Simulation summary

Ag$_{3}$HfPt$_{2}$Sc$_{2}$ (space group Amm2) / AM05 (remark: doubtful: it includes the strain energy of another functional's geometry) / energy of mixing from Sc3Pt2Ag3 and Hf3Pt2Ag3 in the P-62m structure -4.392 meV/atom